{"compound": "W", "space_group": "Im-3m", "system": "randomly placed Ru atoms on W sites, 3.0 per 100 lattice sites", "method": "DFT-PBEsol", "density of states at the Fermi level [states/(eV atom)]": 0.58}